DFT results

Task: estimate the r²SCAN+rVV10 result for the reaction O-H* + MoO2Cl2 → O-MoO2Cl* + HCl at a full inhibitor layer of acetic acid (bound by AcOH + OH* → C2H3O2* + H2O; 4.1 per nm²), less one molecule per cell, on non-crystalline TiO₂ with 4.1 surface OH groups per square nanometer (simulation cell cross-section 1.46 nm²) (remark: one patch of a glass that a learned potential made).
Answer: reacting H-Cl distance at the transition state 1.58 Å, reacting Mo-O distance at the transition state 1.97 Å, reacting O-H distance at the transition state 1.16 Å and reacting Mo-Cl distance at the transition state 3.04 Å

Q: What does r²SCAN+rVV10 give for the reaction O-H* + MoCl5 → O-MoCl4* + HCl at a full inhibitor layer of butylphosphonic acid (bound by BuPO3H2 + OH* → PC4H10O3* + H2O; 5.6 per nm²), less one molecule per cell, on model native oxide of Cu: Cu₂O(100), bridging OH coverage 5.6 per nm² (simulation cell cross-section 1.43 nm²) (remark: a surface atom is drawn up, over an unknown barrier; an unconfirmed saddle; the reference layer relaxed to a lower form)?
A: The reacting H-Cl distance at the transition state is 1.39 Å, the reacting Mo-O distance at the transition state is 1.73 Å, the reacting O-H distance at the transition state is 1.50 Å and the reacting Mo-Cl distance at the transition state is 4.20 Å.

Task: estimate the r²SCAN+rVV10 result for the reaction O-H* + MoO2Cl2 → O-MoO2Cl* + HCl at a full inhibitor layer of bis(dimethylamino)dimethylsilane (bound by SiMe2(NMe2)2 + H* → SiC4H12N* + C2H7N; 2.3 per nm²) on hydroxylated m-ZrO₂(1̄11) slab carrying 4.5 bridging OH per nm² (simulation cell cross-section 1.33 nm²) (remark: an unconfirmed saddle; the reference layer relaxed to a lower form).
Answer: reacting H-Cl distance at the transition state 1.75 Å, reacting Mo-O distance at the transition state 1.95 Å, reacting O-H distance at the transition state 1.07 Å and reacting Mo-Cl distance at the transition state 3.41 Å

Q: What does r²SCAN+rVV10 give for the reaction O-H* + MoO2Cl2 → O-MoO2Cl* + HCl at a full inhibitor layer of HCOOH (bound by HCOOH + OH* → CHO2* + H2O; 4.1 per nm²), less one molecule per cell, on non-crystalline SiO₂ with 4.1 surface OH groups per square nanometer (simulation cell cross-section 1.45 nm²) (remark: one patch of a glass that a learned potential made; the slab has a lower form)?
A: The reacting H-Cl distance at the transition state is 1.46 Å, the reacting Mo-O distance at the transition state is 2.14 Å, the reacting O-H distance at the transition state is 1.35 Å and the reacting Mo-Cl distance at the transition state is 2.73 Å.

Q: What does r²SCAN+rVV10 give for the reaction [C4H10O3Si]H* + MoO2Cl2 → [C4H10O3Si]MoO2Cl* + HCl at a full inhibitor layer of butyltrihydroxysilane (bound by Si(nBu)(OH)3 + NH2* → SiC4H11O3* + NH3; 3.4 per nm²) on a-Si₃N₄ with 4.3 NH₂/nm² and 4.3 NH/nm² (simulation cell cross-section 1.16 nm²) (remark: an unconfirmed saddle; one patch of a glass that a learned potential made; the slab has a lower form)?
A: The reacting H-Cl distance at the transition state is 1.40 Å, the reacting Mo-O distance at the transition state is 1.97 Å, the reacting O-H distance at the transition state is 1.42 Å and the reacting Mo-Cl distance at the transition state is 2.87 Å.

Q: What does r²SCAN+rVV10 give for the reaction [C2H2N3]H* + MoCl5 → [C2H2N3]MoCl4* + HCl at a full inhibitor layer of 1,2,4-triazole (bound by triazole + OH* → C2H2N3* + H2O; 2.7 per nm²) on amorphous Al2O3 with 7.2 OH per nm² (1.11 nm² cell) (remark: one patch of a glass that a learned potential made; the slab has a lower form)?
A: The reacting H-Cl distance at the transition state is 1.51 Å, the reacting Mo-N distance at the transition state is 2.34 Å, the reacting N-H distance at the transition state is 1.41 Å and the reacting Mo-Cl distance at the transition state is 2.59 Å.

Q: What does r²SCAN+rVV10 give for the reaction O-H* + HfCl4 → O-HfCl3* + HCl at a full inhibitor layer of 2,2,6,6-tetramethyl-3,5-heptanedione (enol) (bound by Hthd + OH* → C11H19O2* + H2O; 1.7 per nm²), less one molecule per cell, on amorphous HfO2 with 6.7 OH per nm² (1.19 nm² cell) (remark: an unconfirmed saddle; one patch of a glass that a learned potential made)?
A: The reacting H-Cl distance at the transition state is 1.31 Å, the reacting Hf-O distance at the transition state is 2.07 Å, the reacting O-H distance at the transition state is 2.21 Å and the reacting Hf-Cl distance at the transition state is 4.36 Å.

Q: What does r²SCAN+rVV10 give for the reaction O-H* + MoCl5 → O-MoCl4* + HCl at a full inhibitor layer of ethanol (bound by EtOH + OH* → C2H5O* + H2O; 4.7 per nm²), less one molecule per cell, on non-crystalline Ta₂O₅ with 4.7 surface OH groups per square nanometer (simulation cell cross-section 1.27 nm²) (remark: a surface atom is drawn up, over an unknown barrier; one patch of a glass that a learned potential made; the slab has a lower form)?
A: The reacting H-Cl distance at the transition state is 1.30 Å, the reacting Mo-O distance at the transition state is 1.75 Å, the reacting O-H distance at the transition state is 3.38 Å and the reacting Mo-Cl distance at the transition state is 2.99 Å.

Task: estimate the r²SCAN+rVV10 result for the reaction O-H* + HfCl4 → O-HfCl3* + HCl at a full inhibitor layer of (dimethylamino)trimethylsilane (bound by SiMe3(NMe2) + H* → SiC3H9* + C2H7N; 2.7 per nm²), less one molecule per cell, on amorphous MoO₃ with 4.1 OH/nm² (model of the native oxide on Mo) (simulation cell cross-section 1.46 nm²) (remark: a surface atom is drawn up, over an unknown barrier; an unconfirmed saddle; one patch of a glass that a learned potential made).
Answer: reacting H-Cl distance at the transition state 1.31 Å, reacting Hf-O distance at the transition state 1.99 Å, reacting O-H distance at the transition state 2.18 Å and reacting Hf-Cl distance at the transition state 2.87 Å

Task: estimate the r²SCAN+rVV10 result for the reaction O-H* + HfCl4 → O-HfCl3* + HCl at a full inhibitor layer of trimethoxy(propyl)silane (bound by Si(nPr)(OMe)3 + H* → SiC5H13O2* + CH4O; 1.8 per nm²), less one molecule per cell, on TiN(111), with a full layer of O in the places of the next N, and H on one O in three (1.62 nm² cell).
Answer: reacting H-Cl distance at the transition state 1.34 Å, reacting Hf-O distance at the transition state 2.10 Å, reacting O-H distance at the transition state 1.67 Å and reacting Hf-Cl distance at the transition state 2.83 Å

Q: What does r²SCAN+rVV10 give for the reaction [C4H9O3P]H* + HfCl4 → [C4H9O3P]HfCl3* + HCl at a full inhibitor layer of butylphosphonic acid (bound by BuPO3H2 → PC4H10O3* + ½ H2; 5.9 per nm²), less one molecule per cell, on bare Mo(110) slab (simulation cell cross-section 1.54 nm²) (remark: the reference layer relaxed to a lower form)?
A: The reacting H-Cl distance at the transition state is 1.38 Å, the reacting Hf-O distance at the transition state is 2.07 Å, the reacting O-H distance at the transition state is 1.55 Å and the reacting Hf-Cl distance at the transition state is 2.58 Å.